Task: estimate the RPBE//r2SCAN+rVV10 result for the reaction O-H* + O-Al(acac)2* → (O)2Al(acac)* + Hacac (later ligand exchange; following O-H* + Al(acac)3 → O-Al(acac)2* + Hacac; the grafted Al is bonded to one O and two OH of the surface) on hydroxylated α-Al$_2$O$_3$(0001) surface with 15.3 nm⁻² of bridging OH (periodic cell with a 1.37 nm² cross section) (remark: r2SCAN+rVV10 missed its lab check on barriers).
Answer: reaction barrier 1.04 eV and E(TS) − E(adsorbed products) 0.33 eV

Task: estimate the DD-PBE0 on HSE06 geometries result for Ti on Al's site next to Zn on Al's site in wurtzite AlN (P63mc) (charge +1, spin 1/2, about Cs symmetry, nucleus: Al with 4 N at 1.87 to 1.90 Å, 1.9 Å from the atom with the most spin, mean of 2 alike) (remark: the isotropic part lacks core polarization).
Answer: a$_{iso}$(²⁷Al) -23.5 MHz and b(²⁷Al) = (A$_∥$ − A$_{iso}$)/2 0.92 MHz

Task: estimate the r2SCAN+rVV10 result for Mg_4 on clean Si(100)-p(2×2) with buckled dimers (putative global minimum, unreacted with the surface) (remark: this method missed its lab check).
Answer: formation energy per atom relative to the bulk metal -0.35 eV, mean adsorption energy per atom relative to free atoms (positive = exothermic) 2.17 eV and E_2 + E_2 − E$_N$ (adsorbed clusters, N the total number of atoms) 0.04 eV

Q: What does rev-vdW-DF2 give for SiH$_3$N(CH$_3$)$_2$ on Si-terminated CoSi$_2$(111) with 3.4 acac nm⁻² preadsorbed (1.49 nm² cell, acac: acetylacetonate) (remark: the layer has a lower arrangement that the search missed; a rough estimate, and no saddle; the path's top lies elsewhere)?
A: The barrier to passage of the molecule through the surface layer, measured from the gas phase is 0.75 eV.

Task: estimate the PBEsol on r2SCAN geometries result for Cr on Ti's site in TiN (Fm-3m) (rich limits set by the pure elements or spontaneous vacancies, ignoring other compounds) (remark: not checked against measurements).
Answer: defect formation energy of dissolved Cr, Ti-rich chemical potentials, bulk Cr reference 1.82 eV and defect formation energy of dissolved Cr, N-rich chemical potentials, bulk Cr reference -0.72 eV

Q: What does HSE06 on r2SCAN+rVV10 geometries give for rock salt-type AlN:Sr,Ti (4.17% Sr, 4.17% Ti, relative to all cations) (no applied stress, one SQS realization with cell contents Al$_{44}$Sr$_2$Ti$_2$N$_{48}$) (remark: not checked against measurements)?
A: The ΔE$_v$ relative to wurtzite (anion alignment) is 0.38 eV and the ΔE$_c$ relative to wurtzite (anion-aligned) is -0.71 eV.

Task: estimate the B3LYP-D4/C-PCM result for the second activated complex formed as HF splits the indium–phosphorus bond of In(OH)$_2$(H$_2$O)-PH$_2$ (a cluster mimicking InP) in aqueous solution (4 further explicit waters, etchant at 1 mol/L, a path on which the metal first binds the new group; at this point: In-F forms).
Answer: length of the In–P bond to the leaving group 2.618 Å, imaginary-mode frequency ν$_i$ (magnitude) 50 cm⁻¹, interatomic distance r(In-F) for the developing bond 3.329 Å and bond angle between the attacking and departing groups 68 °

Task: estimate the HSE06 result for a nearest-neighbor $\mathrm{N_{C}}$–$\mathrm{Be_{Si}}$ pair in 4H-SiC (P6$_3$mc, no. 186) (most stable configuration of each charge state) (remark: not checked against measurements).
Answer: Ω$_{rel}$ for q = -1 with E$_F$ at the valence-band maximum -3.8 Å3, charge-state -1 relaxation volume, Fermi level pinned to the conduction band edge -4.1 Å3, dE_f/dε_∥ ((001) biaxial strain, tension positive, charge state -1, E$_F$ = E$_{VBM}$) 149 meV/% and formation energy change per unit tensile strain under [100] uniaxial stress, q = -1, E$_F$ at the valence band maximum 59 meV/%

Q: What does rev-vdW-DF2 give for an ordered monolayer of the alcohol C10H5F17O (R-OH → RO* + H*, R = 1H,1H,2H,2H-perfluorodecyl, H* on a surface anion) on rutile TiO$_2$, clean (110) surface (remark: this kind of calculation missed its lab check; sensitive to the slab's thickness; at one density or more, protons moved, so the layer isn't quite the equation's product)?
A: The grafting density σ with minimum energy per molecule (σ = 2.09, 2.61 or 3.49) is 2.09 molecules/nm².

Q: What does CCSD(T)//ωB97X-D3(BJ) give for the gas-phase reaction of MoBr$_4$ with CH$_3$OH giving the oxidative-addition product MoH(CH$_3$O)Br$_4$ (remark: the same calculation in ωB97M-V missed its lab check on transition metals' reaction enthalpies)?
A: The H(products) − H(reactants) at 298 K is 89.2 kJ/mol.

Q: What does HSE06 on r2SCAN geometries give for β-Ga$_2$O$_3$:Lu (C2/m) with [Lu] = 1.6×10²¹ cm⁻³ (4.17% of the Ga sites) (neutral dopant in a periodic supercell, site coordinated by 6 O, undoped r2SCAN lattice parameters, C$_s$ site symmetry, without SOC) (remark: not checked against measurements)?
A: The impurity scattering potential for electrons (rms matrix element times cell volume) at q = 0.67 Å⁻¹ and 1.21 eV from the conduction band edge is 41 eV Å³.

Q: What does RPBE on rescaled rev-vdW-DF2 geometries give for the Sc-terminated ScSi(010) slab with one Hf atom substituted for Sc in its uppermost atomic plane (axis convention c < a < b) (remark: the same calculation in rev-vdW-DF2 missed its lab check on pure metals; run without spin, though it may be magnetic; reference state: run without spin, though it may be magnetic)?
A: The segregation energy ΔE$_{seg}$ referenced to a like site 4.8 Å beneath the surface (negative values favour this site) is 0.69 eV.